Calculated properties

TaMo3Se2S6 (Pmm2, No. 25)
functional: r²SCAN+rVV10
net magnetic moment μ: 0.00 μB/atom

GeW2O8 (P212121)
functional: HSE06 hybrid DFT
V/N: 14.6 A^3/atom

La4GaTe3 (Cmmm)
functional: r²SCAN+rVV10
net magnetic moment μ: 0.00 μB/atom

Hf3GeB4 (P-6m2, No. 187), (0001) facet
functional: r2SCAN meta-GGA
work function φ: 5.15 eV

Ti2Al5Ge (Cmmm, No. 65)
functional: GGA-PBEsol
shear modulus: 93 GPa
elastic modulus (E): 220 GPa

AgBi2Te4 (R-3m, No. 166)
functional: r²SCAN+rVV10
net magnetic moment μ: 0.00 μB/atom

Li3Y4AgSe8 (R-3m, No. 166)
functional: r2SCAN meta-GGA
net magnetic moment μ: 0.00 μB/atom

LiAl7As6S2 (Pmc2_1, No. 26), germanium-for-arsenic substitution
functional: r²SCAN+rVV10, against HSE06's band edges
acceptor transition level of the dopant relative to the valence-band maximum: 0.37 eV
ionisation energy of the defect's deepest level with respect to the closer band edge: 0.37 eV

Ca3Co2Ge3O12 (Ia-3d)
functional: r²SCAN+U
maximum local moment m_max: 3.07 μ_B
μ_0M: 0.00 T
min(E_non-FM) − E_FM: -11 meV per magnetic atom

Y3Cu5 (Cmcm, No. 63)
functional: r2SCAN meta-GGA
bulk modulus B: 77 GPa

LiTiSiO4 (Pnma, No. 62)
functional: HSE06 hybrid DFT
V/N: 10.2 A^3/atom

Ba7Ag8C32 (Pmmm)
functional: r²SCAN+rVV10
calculated band gap E_g: 0.00 eV